First-principles data

r²SCAN run on ferroelectric LiTaO3 (space group R3c), +1.6% biaxial strain in the (10-10) plane, other dimensions held finished: lowest optical-branch frequency at the BZ center (negative for an imaginary mode) = 141.0 cm-1, average high-frequency dielectric constant = 4.568, mean long-wavelength refractive index = 2.137; vs expt.: unstrained LiTaO3 (R3c): electronic permittivity 4.527 (single crystal, along c, 300 K, polarized infrared reflectivity), refractive index 2.175 (single crystal, at 589 nm)
SG4 run on BaSb (space group No. 187) finished: enthalpy of formation = -0.9 eV/atom
GGA-PBEsol run on La3NOS2 (space group C2/m) finished: static dielectric constant = 18
HISS+SOC run on Pb₂CdI₆ (space group No. 162) finished: calculated band gap = 2.8 eV